Simulation summary

With DFT-r2SCAN, we obtain for wurtzite AlN doped with 41.7% Sc on the cation sites ((0001) thin film under +3% biaxial strain, one quasirandom Al28Sc20N48 supercell, monodomain state) (remark: not checked against measurements) an elastic stiffness coefficient c11 (Voigt notation) of 280 GPa, an elastic stiffness coefficient c12 (Voigt notation) of 143 GPa, an elastic stiffness coefficient c13 (Voigt notation) of 134 GPa, an elastic stiffness coefficient c33 (Voigt notation) of 113 GPa and an elastic stiffness coefficient c44 (Voigt notation) of 129 GPa.
Calculations on polar Pca2₁ ZrO2 containing Y on 6.25% of cation sites together with compensating O-site vacancies on 1.56% of O sites ((111) film with ε_xx = ε_yy = +1% in the film plane, one quasirandom Zr30Y2O63 supercell, monodomain, index 1 for the long axis, index 3 for the polarization direction relative to fluorite) with DFT-PBEsol (remark: not checked against measurements) yield an elastic stiffness coefficient c11 (Voigt notation) of 320 GPa, an elastic stiffness coefficient c22 (Voigt notation) of 357 GPa, an elastic stiffness coefficient c33 (Voigt notation) of 355 GPa, an elastic stiffness coefficient c23 (Voigt notation) of 119 GPa, an elastic stiffness coefficient c13 (Voigt notation) of 99 GPa and an elastic stiffness coefficient c12 (Voigt notation) of 127 GPa.
With DFT (LDA), we obtain for polar Pca2₁ ZrO2 containing Gd on 12.5% of cation sites together with compensating O-site vacancies on 3.12% of O sites ((111) film with ε_xx = ε_yy = 0% in the film plane, one quasirandom Zr28Gd4O62 supercell, monodomain, index 1 for the long axis, index 3 for the polarization direction relative to fluorite) (remark: not checked against measurements; a more distorted form of the stress-free polar phase is lower) an elastic stiffness coefficient c11 (Voigt notation) of 299 GPa, an elastic stiffness coefficient c22 (Voigt notation) of 374 GPa, an elastic stiffness coefficient c33 (Voigt notation) of 387 GPa, an elastic stiffness coefficient c23 (Voigt notation) of 144 GPa, an elastic stiffness coefficient c13 (Voigt notation) of 128 GPa and an elastic stiffness coefficient c12 (Voigt notation) of 148 GPa.
Calculations on wurtzite AlN alloyed with Mg and Mo at 12.5% and 4.17% of the cation sites, respectively (fully relaxed, single Al40Mg6Mo2N48 SQS, single domain) with DFT-HSE06 (remark: not checked against measurements) yield an elastic stiffness coefficient c11 (Voigt notation) of 354 GPa, an elastic stiffness coefficient c12 (Voigt notation) of 134 GPa, an elastic stiffness coefficient c13 (Voigt notation) of 110 GPa, an elastic stiffness coefficient c33 (Voigt notation) of 292 GPa and an elastic stiffness coefficient c44 (Voigt notation) of 108 GPa.
With r2SCAN+rVV10, we obtain for wurtzite Al0.75Sc0.25N doped with 16.7% La on the cation sites ((0001) thin film under -2% biaxial strain, one quasirandom Al28Sc12La8N48 supercell, monodomain state) (remark: not checked against measurements) an elastic stiffness coefficient c11 (Voigt notation) of 222 GPa, an elastic stiffness coefficient c12 (Voigt notation) of 138 GPa, an elastic stiffness coefficient c13 (Voigt notation) of 116 GPa, an elastic stiffness coefficient c33 (Voigt notation) of 250 GPa and an elastic stiffness coefficient c44 (Voigt notation) of 54 GPa.
Calculations on Sc- and Nb-codoped o-Hf0.5Zr0.5O2 (Pca2₁), Sc at 12.5% and Nb at 12.5% of the cation sublattice (zero external stress, one Hf12Zr12Sc4Nb4O64 SQS supercell, one domain, index 1 for the long axis and 3 for the polar axis, pointing along P relative to fluorite) with DFT-r2SCAN (remark: not checked against measurements) yield an elastic stiffness coefficient c11 (Voigt notation) of 323 GPa, an elastic stiffness coefficient c22 (Voigt notation) of 382 GPa, an elastic stiffness coefficient c33 (Voigt notation) of 379 GPa, an elastic stiffness coefficient c23 (Voigt notation) of 120 GPa, an elastic stiffness coefficient c13 (Voigt notation) of 86 GPa and an elastic stiffness coefficient c12 (Voigt notation) of 118 GPa.
Calculations on wurtzite AlN alloyed with B and La at 12.5% and 12.5% of the cation sites, respectively (fully relaxed, single Al36B6La6N48 SQS, single domain) with r2SCAN+rVV10 (remark: not checked against measurements) yield an elastic stiffness coefficient c11 (Voigt notation) of 222 GPa, an elastic stiffness coefficient c12 (Voigt notation) of 97 GPa, an elastic stiffness coefficient c13 (Voigt notation) of 110 GPa, an elastic stiffness coefficient c33 (Voigt notation) of 289 GPa and an elastic stiffness coefficient c44 (Voigt notation) of 79 GPa.
Calculations on wurtzite AlN doped with 33.3% Sc on the cation sites ((0001) thin film under +3% biaxial strain, one quasirandom Al32Sc16N48 supercell, monodomain state) with r2SCAN+rVV10 (remark: not checked against measurements) yield an elastic stiffness coefficient c11 (Voigt notation) of 289 GPa, an elastic stiffness coefficient c12 (Voigt notation) of 136 GPa, an elastic stiffness coefficient c13 (Voigt notation) of 131 GPa, an elastic stiffness coefficient c33 (Voigt notation) of 139 GPa and an elastic stiffness coefficient c44 (Voigt notation) of 127 GPa.
Calculations on polar Pca2₁ HfO2 containing Be on 3.12% of cation sites together with compensating O-site vacancies on 1.56% of O sites ((001) film with ε_xx = ε_yy = +2% in the film plane, one quasirandom Hf31BeO63 supercell, monodomain, index 1 for the long axis, index 3 for the polarization direction relative to fluorite) with r2SCAN+rVV10 (remark: not checked against measurements) yield an elastic stiffness coefficient c11 (Voigt notation) of 255 GPa, an elastic stiffness coefficient c22 (Voigt notation) of 360 GPa, an elastic stiffness coefficient c33 (Voigt notation) of 336 GPa, an elastic stiffness coefficient c23 (Voigt notation) of 101 GPa, an elastic stiffness coefficient c13 (Voigt notation) of 68 GPa and an elastic stiffness coefficient c12 (Voigt notation) of 80 GPa.
Calculations on polar orthorhombic (Pca21) HfO2 with Ce on 6.25% of the cation sites ((001) film at 0% biaxial strain, one quasi-random Hf30Ce2O64 cell, single domain, axis 1 the long one and 3 along the polarization as counted from fluorite) with r2SCAN+rVV10 (remark: not checked against measurements) yield an elastic stiffness coefficient c11 (Voigt notation) of 394 GPa, an elastic stiffness coefficient c22 (Voigt notation) of 408 GPa, an elastic stiffness coefficient c33 (Voigt notation) of 397 GPa, an elastic stiffness coefficient c23 (Voigt notation) of 137 GPa, an elastic stiffness coefficient c13 (Voigt notation) of 120 GPa and an elastic stiffness coefficient c12 (Voigt notation) of 157 GPa.
Calculations on the polar orthorhombic Pca2_1 phase of HfO2 with 12.5% of its cations replaced by Y clustered on neighbouring sites and 3.12% of its O sites vacant for charge compensation (0 GPa, relaxed Hf28Y4O62 supercell, single domain, 1-axis on the long axis, 3-axis on the polarization vector as defined from cubic fluorite) with DFT-HSE06 (remark: not checked against measurements) yield an elastic stiffness coefficient c11 (Voigt notation) of 317 GPa, an elastic stiffness coefficient c22 (Voigt notation) of 406 GPa, an elastic stiffness coefficient c33 (Voigt notation) of 397 GPa, an elastic stiffness coefficient c23 (Voigt notation) of 136 GPa, an elastic stiffness coefficient c13 (Voigt notation) of 91 GPa and an elastic stiffness coefficient c12 (Voigt notation) of 136 GPa.
With DFT (LDA), we obtain for wurtzite AlN with Mg on 6.25% of the cation sites and compensating vacancies on 2.08% of the N sites (stress-free, one quasi-random Al45Mg3N47 cell, single domain) (remark: not checked against measurements) an elastic stiffness coefficient c11 (Voigt notation) of 360 GPa, an elastic stiffness coefficient c12 (Voigt notation) of 137 GPa, an elastic stiffness coefficient c13 (Voigt notation) of 110 GPa, an elastic stiffness coefficient c33 (Voigt notation) of 324 GPa and an elastic stiffness coefficient c44 (Voigt notation) of 105 GPa.
With DFT-PBEsol, we obtain for polar Pca2₁ ZrO2 containing Er on 12.5% of cation sites together with compensating O-site vacancies on 3.12% of O sites (zero external stress, one Zr28Er4O62 SQS supercell, one domain, index 1 for the long axis and 3 for the polar axis, pointing along P relative to fluorite) (remark: not checked against measurements; a more distorted form of the stress-free polar phase is lower) an elastic stiffness coefficient c11 (Voigt notation) of 333 GPa, an elastic stiffness coefficient c22 (Voigt notation) of 351 GPa, an elastic stiffness coefficient c33 (Voigt notation) of 362 GPa, an elastic stiffness coefficient c23 (Voigt notation) of 129 GPa, an elastic stiffness coefficient c13 (Voigt notation) of 118 GPa and an elastic stiffness coefficient c12 (Voigt notation) of 142 GPa.
With DFT-r2SCAN, we obtain for Pca2_1 HfO2:(La,Gd) with 3.12% La and 3.12% Gd on the cation sublattice and 1.56% charge-compensating V_O on the O sublattice (zero external stress, one Hf30LaGdO63 SQS supercell, one domain, index 1 for the long axis and 3 for the polar axis, pointing along P relative to fluorite) (remark: not checked against measurements) an elastic stiffness coefficient c11 (Voigt notation) of 364 GPa, an elastic stiffness coefficient c22 (Voigt notation) of 380 GPa, an elastic stiffness coefficient c33 (Voigt notation) of 381 GPa, an elastic stiffness coefficient c23 (Voigt notation) of 123 GPa, an elastic stiffness coefficient c13 (Voigt notation) of 107 GPa and an elastic stiffness coefficient c12 (Voigt notation) of 138 GPa.
Calculations on Sc- and F-doped o-HfO2 (Pca2₁), Sc on 3.12% of cation sites and F on 1.56% of anion sites (zero external stress, one Hf31ScO63F SQS supercell, one domain, index 1 for the long axis and 3 for the polar axis, pointing along P relative to fluorite) with DFT-r2SCAN (remark: not checked against measurements) yield an elastic stiffness coefficient c11 (Voigt notation) of 386 GPa, an elastic stiffness coefficient c22 (Voigt notation) of 413 GPa, an elastic stiffness coefficient c33 (Voigt notation) of 408 GPa, an elastic stiffness coefficient c23 (Voigt notation) of 132 GPa, an elastic stiffness coefficient c13 (Voigt notation) of 110 GPa and an elastic stiffness coefficient c12 (Voigt notation) of 146 GPa.
Calculations on polar Pca2₁ Hf0.5Zr0.5O2 containing Ca on 3.12% of cation sites together with compensating O-site vacancies on 1.56% of O sites ((001) film with ε_xx = ε_yy = -2% in the film plane, one quasirandom Zr16Hf15CaO63 supercell, monodomain, index 1 for the long axis, index 3 for the polarization direction relative to fluorite) with r2SCAN+rVV10 (remark: not checked against measurements) yield an elastic stiffness coefficient c11 (Voigt notation) of 439 GPa, an elastic stiffness coefficient c22 (Voigt notation) of 393 GPa, an elastic stiffness coefficient c33 (Voigt notation) of 416 GPa, an elastic stiffness coefficient c23 (Voigt notation) of 148 GPa, an elastic stiffness coefficient c13 (Voigt notation) of 144 GPa and an elastic stiffness coefficient c12 (Voigt notation) of 200 GPa.
Calculations on wurtzite GaN with B on 8.33% of the cation sites ((0001) film at +3% biaxial strain, one quasi-random Ga44B4N48 cell, single domain) with DFT-PBEsol (remark: not checked against measurements) yield an elastic stiffness coefficient c11 (Voigt notation) of 306 GPa, an elastic stiffness coefficient c12 (Voigt notation) of 86 GPa, an elastic stiffness coefficient c13 (Voigt notation) of 86 GPa, an elastic stiffness coefficient c33 (Voigt notation) of 343 GPa and an elastic stiffness coefficient c44 (Voigt notation) of 100 GPa.
Calculations on Ce-doped Pca21 ZrO2, 12.5% of cation sites, with (010)-layered dopants occupying adjacent cation planes in sequence (0 GPa, relaxed Zr28Ce4O64 supercell, single domain, 1-axis on the long axis, 3-axis on the polarization vector as defined from cubic fluorite) with r2SCAN+rVV10 (remark: not checked against measurements) yield an elastic stiffness coefficient c11 (Voigt notation) of 348 GPa, an elastic stiffness coefficient c22 (Voigt notation) of 380 GPa, an elastic stiffness coefficient c33 (Voigt notation) of 370 GPa, an elastic stiffness coefficient c23 (Voigt notation) of 133 GPa, an elastic stiffness coefficient c13 (Voigt notation) of 117 GPa and an elastic stiffness coefficient c12 (Voigt notation) of 141 GPa.
Calculations on wurtzite ZnO doped with 25% Be on the cation sites ((0001) thin film under +1% biaxial strain, one quasirandom Zn36Be12O48 supercell, monodomain state) with r2SCAN+rVV10 (remark: not checked against measurements) yield an elastic stiffness coefficient c11 (Voigt notation) of 238 GPa, an elastic stiffness coefficient c12 (Voigt notation) of 126 GPa, an elastic stiffness coefficient c13 (Voigt notation) of 113 GPa, an elastic stiffness coefficient c33 (Voigt notation) of 236 GPa and an elastic stiffness coefficient c44 (Voigt notation) of 54 GPa.
Calculations on polar Pca2₁ Hf0.75Zr0.25O2 containing Sr on 6.25% of cation sites together with compensating O-site vacancies on 3.12% of O sites (zero external stress, one Hf23Zr7Sr2O62 SQS supercell, one domain, index 1 for the long axis and 3 for the polar axis, pointing along P relative to fluorite) with r2SCAN+rVV10 (remark: not checked against measurements) yield an elastic stiffness coefficient c11 (Voigt notation) of 364 GPa, an elastic stiffness coefficient c22 (Voigt notation) of 353 GPa, an elastic stiffness coefficient c33 (Voigt notation) of 357 GPa, an elastic stiffness coefficient c23 (Voigt notation) of 116 GPa, an elastic stiffness coefficient c13 (Voigt notation) of 113 GPa and an elastic stiffness coefficient c12 (Voigt notation) of 141 GPa.
Calculations on polar Pca2₁ Hf0.5Zr0.5O2 containing Gd on 12.5% of cation sites together with compensating O-site vacancies on 3.12% of O sites ((111) film with ε_xx = ε_yy = 0% in the film plane, one quasirandom Hf14Zr14Gd4O62 supercell, monodomain, index 1 for the long axis, index 3 for the polarization direction relative to fluorite) with DFT-r2SCAN (remark: not checked against measurements) yield an elastic stiffness coefficient c11 (Voigt notation) of 314 GPa, an elastic stiffness coefficient c22 (Voigt notation) of 371 GPa, an elastic stiffness coefficient c33 (Voigt notation) of 375 GPa, an elastic stiffness coefficient c23 (Voigt notation) of 129 GPa, an elastic stiffness coefficient c13 (Voigt notation) of 106 GPa and an elastic stiffness coefficient c12 (Voigt notation) of 133 GPa.
With DFT-PBEsol, we obtain for wurtzite AlN with La on 8.33% of the cation sites ((0001) film at -3% biaxial strain, one quasi-random Al44La4N48 cell, single domain) (remark: not checked against measurements) an elastic stiffness coefficient c11 (Voigt notation) of 348 GPa, an elastic stiffness coefficient c12 (Voigt notation) of 168 GPa, an elastic stiffness coefficient c13 (Voigt notation) of 117 GPa, an elastic stiffness coefficient c33 (Voigt notation) of 371 GPa and an elastic stiffness coefficient c44 (Voigt notation) of 76 GPa.
Calculations on wurtzite GaN with Mg on 6.25% of the cation sites and W on 2.08% of the cation sites (stress-free, one quasi-random Ga44Mg3WN48 cell, single domain) with DFT-HSE06 (remark: not checked against measurements) yield an elastic stiffness coefficient c11 (Voigt notation) of 345 GPa, an elastic stiffness coefficient c12 (Voigt notation) of 130 GPa, an elastic stiffness coefficient c13 (Voigt notation) of 96 GPa, an elastic stiffness coefficient c33 (Voigt notation) of 361 GPa and an elastic stiffness coefficient c44 (Voigt notation) of 94 GPa.
Calculations on polar orthorhombic HfO2 with Ti substituting for 6.25% of the cations ((111) film with ε_xx = ε_yy = 0% in the film plane, one quasirandom Hf30Ti2O64 supercell, monodomain, index 1 for the long axis, index 3 for the polarization direction relative to fluorite) with r2SCAN+rVV10 (remark: not checked against measurements) yield an elastic stiffness coefficient c11 (Voigt notation) of 379 GPa, an elastic stiffness coefficient c22 (Voigt notation) of 409 GPa, an elastic stiffness coefficient c33 (Voigt notation) of 400 GPa, an elastic stiffness coefficient c23 (Voigt notation) of 127 GPa, an elastic stiffness coefficient c13 (Voigt notation) of 103 GPa and an elastic stiffness coefficient c12 (Voigt notation) of 141 GPa.